Simulation summary

Q: What does DFT (r2SCAN) give for O diffusion along the coincidence interface of Ir(111) with N-terminated wurtzite AlN(000-1) (4:3 lattice match, 30° rotation, strains of 1% and 1% in AlN) (remark: this method missed its lab check; an idealized interface; metastable, as the host can rebuild around the defect)?
A: The O_i migration barrier, [-101] direction is 0.98 eV and the O_i migration barrier, [1-21] direction is 0.98 eV.

Task: estimate the DFT (r2SCAN) result for O diffusion along the Σ9 (114)[1-10] symmetric tilt grain boundary in bcc Nb (remark: this method missed its lab check).
Answer: O_i migration barrier, [1-10] direction 1.08 eV and O_i migration barrier, [22-1] direction 1.17 eV